{"compound": "Hf2ZrAl", "space_group": "Pmm2", "method": "r²SCAN+rVV10", "mean density of states in a window of roughly ±0.4 eV centred on E_F [states/eV per atom]": 0.833}
{"compound": "Hf2MoWO10", "space_group": "Cm", "system": "neutral Hf-site vacancy (site 1 of 2), 28-atom host supercell", "method": "GGA-PBE", "remark": "doubtful: the average over energy may be far from the value at the Fermi level itself, and can even change the other way", "mean density of states in a window of roughly ±0.4 eV centred on E_F [states/eV per atom]": 0.050}
{"compound": "luzonite-type InGa3N4", "method": "GGA-PBE", "density [g/cc]": 6.183, "avg. NN distance r_NN [Å]": 2.007, "a-axis lattice constant [Å]": 4.673, "mean bond length at the In site for 4-fold coordination [Å]": 2.138, "mean bond length at the Ga site for 4-fold coordination [Å]": 1.988}
{"compound": "LaCo2B2", "space_group": "I4/mmm", "system": "neutral B-site vacancy, 25-atom host supercell", "method": "GGA-PBEsol", "mean radial shift ⟨Δr⟩ of the defect's first neighbours (negative if inward) [Å]": 0.006, "largest displacement magnitude among host-lattice atoms [Å]": 0.049}
{"compound": "AlGa3PAs2Sb", "space_group": "Cm", "method": "GGA-PBEsol", "enthalpy of formation [eV per atom]": -0.3}
{"compound": "Co2PtCu4", "space_group": "R3m", "system": "-3.6% biaxial strain in the (0001) plane", "method": "vdW-DF2", "mean density of states in a window of roughly ±0.4 eV centred on E_F [states/eV per atom]": 0.725, "spin polarisation of the electronic states near the Fermi level [%]": -55.38, "maximum local spin moment [μB]": 1.621}
{"compound": "PdNiGe(100) slab", "space_group": "P4/nmm", "system": "3.6 Å thin film", "method": "GGA-PBEsol", "electron work function [eV]": 4.9}
{"compound": "TaW2(100) slab", "space_group": "Fmmm", "system": "8.0 Å thin film", "method": "GGA-PBE", "remark": "doubtful: the cells may differ in a second way, such as a distortion that only some of them made, so their differences needn't come from the stated change", "electron work function [eV]": 4.1}